{"compound": "Mg2MnWO6", "space_group": "P21/c", "method": "hybrid DFT (HSE06)", "largest local magnetic moment (spin contribution) [μB]": 4.490}
{"compound": "TiMo3S2Se4Te2", "space_group": "P3m1", "method": "r2SCAN+D3(BJ)", "net magnetic moment μ [Bohr magnetons per atom]": 0.10}
{"compound": "C4OS5", "space_group": "Pc", "system": "at 4 GPa", "method": "HSE12s", "theoretical direct band gap [eV]": 2.096, "harmonic average of the effective mass of holes over crystal directions [m_0]": 1.243}
{"compound": "CsNaOsO4", "space_group": "I-4", "system": "ε = +2% along [001], all other strain components zero", "method": "DFT (r2SCAN)", "strain energy Es [meV atom⁻¹]": 0.399, "uniaxial stress (+ tensile, − compressive) [GPa]": 0.475}
{"compound": "Cs3SO4H", "space_group": "P-43m", "system": "-1% [111] uniaxial strain", "method": "hybrid DFT (HSE06)", "cell parameter a [Å]": 6.004, "ρ [g cm⁻³]": 3.804, "mean nearest-neighbor separation [Å]": 2.153, "min. O–1NN distance [Å]": 1.476, "maximum first-shell O–neighbour separation r_max [Å]": 1.476, "⟨ε⊥⟩ [%]": 0.282}
{"compound": "kesterite copper zinc tin sulphide", "method": "r2SCAN-L", "theoretical bandgap energy [eV]": 0.34}
{"compound": "TiO2 (titanium(IV) oxide)", "space_group": "P63/mmc", "system": "at 6 GPa", "method": "DFT (PBEsol)", "remark": "without LO-TO splitting", "highest phonon wavenumber at q = 0 (without LO–TO splitting) [cm^-1]": 1090, "measured": "TiO2 (rutile, P42/mnm) at ambient pressure: highest zone-centre phonon 826 cm⁻¹ (Raman-active B2g mode)"}
{"compound": "RuNi3Ge2Si2", "space_group": "Amm2", "system": "ε = +2% along [010], all other strain components zero", "method": "DFT (PBEsol)", "DOS within ~0.2 eV of EF [states/eV per atom]": 0.201, "strain energy Es [meV atom⁻¹]": 3.219, "uniaxial stress (+ tensile, − compressive) [GPa]": 4.361}
{"compound": "Ge2W", "space_group": "I4/mmm", "method": "DFT (r2SCAN)", "ρ [g cm⁻³]": 12.10, "mean nearest-neighbor separation [Å]": 2.670, "cell parameter a [Å]": 3.323, "lattice parameter c [Å]": 8.180, "⟨dNN⟩ (Ge site, 14-fold coordination) [Å]": 2.894, "measured": "density 12.1 g/cm³ (MoSi2 type, X-ray density, Ge-rich limit of homogeneity range, X-ray powder diffraction), a = 3.337, c = 8.276 Å (MoSi2 type, W-rich limit of homogeneity range, quenched from 77 kbar synthesis, X-ray powder diffraction)"}
{"compound": "Rb2SeI6", "space_group": "Fm-3m", "method": "hybrid DFT (HSE06)", "ρ [g cm⁻³]": 4.346, "mean nearest-neighbor separation [Å]": 3.082, "cell parameter a [Å]": 11.56, "mean radius of the first coordination shell around the iodine site [Å]": 2.794}
{"compound": "LiIn2Se3I", "space_group": "Cm", "method": "PET-OMAD-S (machine-learned potential)", "Hill shear modulus [GPa]": 10.78, "Young's modulus (Voigt–Reuss–Hill average) [GPa]": 27.66, "νH": 0.282, "polycrystalline longitudinal elastic wave velocity vl [km s⁻¹]": 2.707, "polycrystalline shear wave velocity [km s⁻¹]": 1.490, "Debye temperature from elastic constants [K]": 160.3}
{"compound": "ZrTiV3Ni", "space_group": "R3m", "method": "DFT (r2SCAN)", "ρ [g cm⁻³]": 6.476, "mean nearest-neighbor separation [Å]": 2.626, "cell parameter a [Å]": 4.953, "lattice parameter c [Å]": 12.69, "⟨dNN⟩ (Ni site, 6-fold coordination) [Å]": 2.553}